DFT results

We ran rev-vdW-DF2 on the reaction O2* → 2 O* on Rh(111) precovered with 2.0 CH2CHCH2 per nm² (1.01 nm² cell) (remark: this method missed its lab check on clean surfaces' barriers) and found that its activation barrier relative to the adsorbed reactant is 0.06 eV and its reverse barrier referenced to the products adsorbed separately is 2.73 eV.
We ran RPBE//rev-vdW-DF2 on loss of one H atom from adsorbed SiH3F to the surface, forming SiH2F* and H*, on Si-terminated NiSi2(111) and found that its activation barrier relative to the adsorbed reactant is 0.87 eV and its apparent activation energy relative to the gas-phase reactant is 0.96 eV.
We ran r²SCAN+rVV10//rev-vdW-DF2 on *Mo(OH) → *MoO + *H on t-MoSi2(112) (tetragonal phase, Si-terminated) (remark: the same calculation in rev-vdW-DF2 missed its lab check) and found that its activation barrier relative to the adsorbed reactant is 1.44 eV.
When MoOCl4* → MoOCl3* + Cl* on Mo(110) precovered with 8.0 Cl/nm² (1.12 nm² of surface per periodic cell) is calculated with rev-vdW-DF2 (remark: this method missed its lab check on clean surfaces' barriers; the layer rearranges into a higher form than its reference, and a lower one may exist; an adsorbed state may be short-lived; only an estimate, as no saddle converged), the activation barrier relative to the adsorbed reactant is 0.25 eV.
We ran r²SCAN+rVV10//rev-vdW-DF2 on CH3CH2CH2* dissociation to CH3CH2CH* + H* at the (10-11) surface of ruthenium (remark: the same calculation in rev-vdW-DF2 missed its lab check) and found that its activation barrier relative to the adsorbed reactant is 0.45 eV.
We ran r²SCAN+rVV10//rev-vdW-DF2 on Ir(PF3)* dissociation into Ir* and PF3* on Si-terminated IrSi(011) (b < a < c setting) (remark: the same calculation in rev-vdW-DF2 missed its lab check) and found that its activation barrier relative to the adsorbed reactant is 1.99 eV.
We ran optB88-vdW//rev-vdW-DF2 on the reaction CH2CHC* → CHCHC* + H* on Al-terminated Al3Ti(110) (remark: the same calculation in rev-vdW-DF2 missed its lab check) and found that its activation barrier relative to the adsorbed reactant is 1.38 eV.
When the reaction CH3NHCH2* → CH3NHCH* + H* on Ir(111) is calculated with rev-vdW-DF2 (remark: this method missed its lab check), the activation barrier relative to the adsorbed reactant is 0.46 eV.